Simulation summary

β-Si3N4(0001) with 6.0 OH and 6.0 NH per nm², carrying the product of Ru(dmbd)(CO)3 → Ru(dmbd)(CO)2* + CO, reaction Ru(dmbd)(CO)2* + H2 → Ru(dmbd)(CO)(H2)* + CO, 1.50 nm² cell by HSE06-D3(BJ)//r²SCAN+rVV10 (remark: not checked against measurements; the adsorbed and transition states count from slightly different forms of the surface; the reference surface relaxed to a lower form; the slab has a lower form) => ΔE‡ (from the adsorbed state) 1.61 eV
bare TiN(100) slab, reaction toluidine → C7H8N* + H* (by C-H scission, on the surface's metal atoms; toluidine = p-toluidine), 1.16 nm² of surface per supercell by optB88-vdW//r²SCAN+rVV10 (remark: r2SCAN+rVV10 missed its lab check on barriers) => ΔE‡ (from the adsorbed state) 1.62 eV, TS energy relative to separated reactants 0.15 eV
otherwise adsorbate-free Si(001)-(2×1), reaction SiH2Cl* → SiHCl* + H* (decomposition of an adsorbed fragment; the group's H moves to a surface Si atom that is three or more bonds from its site, and its Si atom bonds to a surface Si atom that is two bonds from its site) at the two atoms of one dimer (Si-SiH2Cl and Ge-Cl), slab model with a 2.36 nm² lateral cell by RPBE//r²SCAN+rVV10 (remark: r2SCAN+rVV10 missed its lab check on barriers; a bare dimer is flat rather than buckled in some state; a spin crossing wasn't calculated; its electronic state is in doubt) => E_act 1.12 eV, energy barrier of the reverse step 1.33 eV
Si(100)-(2×1):F with one F on each dimer atom, etch step (*Ge)2(*GeF)SiF → the surface without it + SiF2(g) (SiF2 leaving, with its neighbour's F; Ge in place of three of the site's Si neighbours), periodic surface cell, 1.18 nm² in area by r²SCAN+rVV10 (remark: this method missed its lab check on barriers; for the first to leave a perfect terrace; the products lie above the transition state; the saddle covers only part of the step) => E_act 2.51 eV, effective barrier including desorption, defined as the largest rise from any state to a later state 3.16 eV